When gaseous CH2CNCCH (partial pressure 10 Pa in 100 Pa of N$_{2}$) is calculated with unimolecular rate theory on ωB97M-V//PBE0-D3(BJ) (remark: this method missed its lab check on main-group rates; faster routes may be missing; unsure, as CCSD(T) disagrees), the log10 of the upper limit to the total single-step unimolecular decomposition rate in s⁻¹ at 100 °C is -33.3, the log10 of the upper limit to the total single-step unimolecular decomposition rate in s⁻¹ at 200 °C is -22.5, the log10 of the upper limit to the total single-step unimolecular decomposition rate in s⁻¹ at 300 °C is -15.4, the log10 of the upper limit to the total single-step unimolecular decomposition rate in s⁻¹ at 400 °C is -10.6 and the T(k$_{tot}$,upper = 0.01 s⁻¹) for one-step unimolecular decomposition is 735 °C. We ran unimolecular rate theory on PBE0-D3(BJ) on gaseous CoH(PF3)4 (partial pressure 10 Pa in 100 Pa of N$_{2}$) (remark: the same calculation in ωB97M-V missed its lab check on main-group rates) and found that its log10 of the upper limit to the total single-step unimolecular decomposition rate in s⁻¹ at 200 °C is -1.5 and its log10 of the upper limit to the total single-step unimolecular decomposition rate in s⁻¹ at 300 °C is 2.3.